Simulation summary

According to PET-MAD-S 1.6 (machine-learned potential), NiAgAsCl (space group R3m) ((0001) plane strained biaxially by +1.5%) has an E_strain of 2.554 meV per atom and an average in-plane stress (tensile positive) of 1.457 GPa.

According to MACE-MPA-0 (machine-learned potential), TaN (tantalum nitride) (space group P6̄2m) (+1.6% uniaxial deformation along [0001]) has an E_strain of 3.149 meV per atom and a σ_uniaxial (tensile > 0) of 5.604 GPa.

At the PET-OMat-S (machine-learned potential) level, CoRhLu (space group Imma) ((001) plane strained biaxially by +3%) shows an E_strain of 13.92 meV per atom and an average in-plane stress (tensile positive) of 4.424 GPa.

At the PET-OMat-S (machine-learned potential) level, Ti₃Ca₂BaO₉ (space group Cmmm) (+1.5% biaxial strain in (100), no Poisson relaxation) shows an E_strain of 6.641 meV per atom and an average in-plane stress (tensile positive) of 5.598 GPa.

According to MACE-MPA-0 (machine-learned potential), an ultrathin sheet of AsSbSTe₂ (biaxial strain ε∥ = +2%) has an E_strain of 5.719 meV per atom and a mean normal membrane stress (tension positive) of 1.526 N/m.

According to PBE, an ultrathin sheet of BiSbI₆ (-1% uniaxial strain along the shortest lattice vector) has an E_strain of 0.232 meV per atom and a 2D uniaxial stress σ (positive in tension) of -0.102 N/m.

At the PET-OMat-S (machine-learned potential) level, Zr4Ge3Sn (space group P3m1) (+2.4% biaxial strain in the (0001) plane, other dimensions held) shows an E_strain of 12.98 meV per atom and an average in-plane stress (tensile positive) of 3.722 GPa.

At the PET-OMAD-S (machine-learned potential) level, ordered Zr₀.₅Ti₀.₅O₂ (space group Cmmm) (+2.25% uniaxial deformation along [010]) shows an E_strain of 6.634 meV per atom and a σ_uniaxial (tensile > 0) of 8.012 GPa.